GGA-PBEsol gives a neutral Mg interstitial in SrMgIrO6 (P312) (27-atom cell, from the pure elements) an E_form of -5.16 eV.
SevenNet-l3i5+D3(BJ) (machine-learned potential) predicts that the V_P⁰ defect in CrVO4-type aluminum orthophosphate (relative to the pure elements, supercell of 48 atoms) has an E_form of 14.87 eV.
AM05 predicts that the V_In⁰ defect (site 5 of 7) in monoclinic Ga1 In7 P7 Sb1 (Cm) (relative to the pure elements, supercell of 32 atoms) (remark: doubtful: it includes the strain energy of another functional's geometry) has an E_form of 3.75 eV.
GGA-PBEsol gives the Ta_Cr⁰ defect in tetragonal Cr1 Mo1 Ta4 (P4/mmm) (relative to the pure elements, supercell of 24 atoms) an E_form of 0.33 eV.
SCAN gives the V_Ba⁰ defect (site 1 of 2) in trigonal Ba3 Hf1 O9 Sc2 (P-3m1) (relative to the pure elements, supercell of 30 atoms) (remark: doubtful: it includes the strain energy of another functional's geometry) an E_form of 10.37 eV.
GGA-PBEsol gives a neutral Ge vacancy (site 4 of 7) in SnGe7SeTe7 (P1) (32-atom cell, from the pure elements) an E_form of 0.34 eV.
HSE predicts that the Vac_V⁰ defect (next to 5 Ru and 9 V) in trigonal Ru1 V2 (P-3m1) (supercell size: 36 atoms, chemical potential limit: V-rich) (remark: doubtful: it includes the strain energy of another functional's geometry) has an E_form of 3.59 eV.
N12 predicts that the V_Ga⁰ defect in tetragonal Fe3 Ga1 Ni4 (I4/mmm) (relative to the pure elements, supercell of 32 atoms) (remark: doubtful: it includes the strain energy of another functional's geometry) has an E_form of 3.00 eV.
SCAN+rVV10 predicts that the V_Hf⁰ defect (site 2 of 4) in triclinic C1 Hf4 N5 Ti2 (P1) (relative to the pure elements, supercell of 24 atoms) (remark: doubtful: it includes the strain energy of another functional's geometry) has an E_form of 3.27 eV.
MACE-MPA-0 (machine-learned potential) gives the V_As⁰ defect (site 1 of 5) in triclinic Al2 As5 Ga4 Sb1 (P1) (relative to the pure elements, supercell of 24 atoms) an E_form of 2.60 eV.
PET-OMat-S (machine-learned potential) gives the V_Cr⁰ defect in tetragonal Cr1 Ir6 Ti1 (P4/mmm) (relative to the pure elements, supercell of 32 atoms) an E_form of 2.65 eV.
GGA-PBEsol gives the V_N⁰ defect (next to 2 Li, 2 Nb and 2 Sc) in orthorhombic Li1 N4 Nb1 Sc2 (Fmm2) (relative to the pure elements, supercell of 32 atoms) an E_form of 2.07 eV.
DFT-LDA gives the V_Rh⁰ defect (site 3 of 3) in orthorhombic Rh5 Sn1 (Cmmm) (supercell size: 36 atoms, chemical potential limit: Rh-rich) (remark: doubtful: it includes the strain energy of another functional's geometry) an E_form of 2.03 eV.
GGA-PBEsol gives a neutral Nb-on-Hf antisite (site 1 of 2) in Hf2NbCr2C5 (R3m) (40-atom cell, from the pure elements) (remark: doubtful) an E_form of 0.46 eV.
MACE-MPA-0 (machine-learned potential) predicts that the V_Ta⁰ defect (site 1 of 2) in orthorhombic Mo1 Ta3 (Immm) (supercell size: 36 atoms, chemical potential limit: Ta-rich) has an E_form of 3.65 eV.
optB88-vdW predicts that the V_Cu⁰ defect in tetragonal Cu1 Rh5 Ti4 (P4/mmm) (relative to the pure elements, supercell of 40 atoms) (remark: doubtful: it includes the strain energy of another functional's geometry) has an E_form of 0.85 eV.
GGA-PBEsol gives the Al_Pt⁰ defect (site 1 of 3) in tetragonal Al3 Ca2 Pt4 Si1 (P-4m2) (relative to the pure elements, supercell of 30 atoms) an E_form of 1.62 eV.
HSE predicts that the Co_Zr⁰ defect in monoclinic Co1 Sc1 Si2 Zr1 (C2/m) (relative to the pure elements, supercell of 30 atoms) (remark: doubtful: it includes the strain energy of another functional's geometry) has an E_form of 1.23 eV.
GGA-PBEsol gives a neutral Mn-on-Pd antisite in MnPd2Ga (I4/mmm) (32-atom cell, from the pure elements) an E_form of 1.37 eV.
rVV10 predicts that the Vac_Hf⁰ defect in rhombohedral Hf1 S6 V1 Zr1 (R3) (relative to the pure elements, supercell of 36 atoms) has an E_form of 5.68 eV.
PET-MAD-S 1.6 (machine-learned potential) predicts that the Cᵢ⁰ defect in tetragonal Ir2 Nb1 Rh1 (P4/mmm) (relative to the pure elements, supercell of 32 atoms) has an E_form of 2.05 eV.
AM05 predicts that the V_Ga⁰ defect (site 1 of 3) in trigonal B1 Ga3 N3 P1 (P3m1) (relative to the pure elements, supercell of 32 atoms) (remark: doubtful: it includes the strain energy of another functional's geometry) has an E_form of 5.89 eV.
r2SCAN+rVV10 predicts that the V_C⁰ defect in tetragonal C1 Fe1 Y2 Zn1 (P4/mmm) (relative to the pure elements, supercell of 30 atoms) (remark: doubtful: the cells may be in different spin or electronic states, so their differences needn't come from the stated change) has an E_form of 0.44 eV.
vdW-DF-cx predicts that the Teᵢ⁰ defect in monoclinic Se5 Te1 (C2) (supercell size: 36 atoms, chemical potential limit: Te-rich) (remark: doubtful: it includes the strain energy of another functional's geometry) has an E_form of 2.67 eV.